First-principles data

PdNi2Al in P4/mmm
functional: GGA-PBEsol
elastic constant C$_{12}$: 172.8 GPa
elastic constant C$_{13}$: 160.9 GPa
elastic constant C$_{33}$: 260.9 GPa
elastic constant C$_{44}$: 125.2 GPa
highest spin magnetic moment among all atomic sites: 0.299 μB
VRH Poisson's ratio: 0.313

MnB$_4$ (manganese tetraboride) in Pnnm
functional: r2SCAN meta-GGA
net magnetization: 0.14 μB per atom

Fe$_2$Ni$_3$Ge in P$\bar{3}$m1, pressurized to 4.5 GPa
functional: GGA-PBEsol
volume per atom: 11.0 Å³/atom

Ni$_5$Cu$_3$ in R$\bar{3}$m
functional: GGA-PBEsol
mean density of states in a window of roughly ±0.2 eV centred on E$_F$: 1.167 states/eV per atom
highest spin magnetic moment among all atomic sites: 0.387 μB
magnetocrystalline anisotropy energy (positive for an easy axis): 0.002 meV/atom
MAE per unit volume (positive for easy-axis anisotropy): 0.036 MJ/m³
element-resolved orbital moment for the most magnetic element: 0.034 μB

Lu3RuGa2Zn3 in P-62m
functional: r²SCAN+SOC
volume per atom: 18.5 Å³/atom

CrAg$_3$S$_4$ in P$\bar{4}$3m
functional: GGA-PBEsol
net magnetization: 0.13 μB per atom

ZrPtS$_4$ in P2/m
functional: DFT-LDA
CBM effective mass: 0.42 m₀

corundum-type V2O3 in R-3c, +0.5% biaxial strain in the (11-20) plane
functional: GGA-PBEsol
mean density of states in a window of roughly ±0.2 eV centred on E$_F$: 0.304 states/eV per atom
spin polarization near E$_F$: 18.54 %
highest spin magnetic moment among all atomic sites: 1.016 μB
experimental value: unstrained V2O3 (R-3c): ordered moment 1.2 μB (for V)

HfSn$_3$S$_7$Se in R3m
functional: GGA-PBEsol
CBM effective mass: 0.41 m₀

CuAg$_4$ in Immm
functional: optPBE-vdW
E$_{form}$: 0.05 eV/atom

TaNb$_2$W$_4$Cr in R$\bar{3}$m
functional: r2SCAN meta-GGA
bulk elastic modulus: 255 GPa

Ga3AlPAs3 in Pmm2
functional: PET-MAD-S 1.6 (machine-learned potential)
E$_{form}$: -0.51 eV/atom

MgIrRuFeC in Pmmm
functional: HSE06 hybrid DFT
remark: not the ground state
polycrystalline longitudinal sound velocity: 5.918 km s⁻¹
speed of sound (shear waves, polycrystal): 3.244 km s⁻¹
θ$_D$ from elastic constants: 459.3 K

ZrRuFeSi in F$\bar{4}$3m
functional: WC
remark: doubtful: the gap is so narrow that the bands may be inverted
harmonic mean of the directional hole effective masses: 0.209 m₀

IrCo3Ni3 in R3m
functional: BEEF-vdW
net magnetization: 1.05 μB per atom

TiMo$_4$Ge$_3$ in I4/mmm
functional: PET-OMat-S (machine-learned potential)
wavenumber of the lowest-lying optical phonon at the Brillouin zone centre (negative if imaginary): 23.75 cm-1